Simulation summary

Ag2CdZrS4 in I-42m (-1.5% biaxial strain in the (100) plane, other dimensions held) was studied in PET-MAD-S 1.6 (machine-learned potential), where its E(ε) − E(0) equals 4.243 meV/atom and its average in-plane stress (tensile positive) equals -1.905 GPa.
Ti$_4$AuAsC$_2$ in P$\bar{6}$m2 was studied in HSE06 (remark: doubtful: it includes the strain energy of another functional's geometry), where its formation enthalpy equals -0.88 eV atom⁻¹.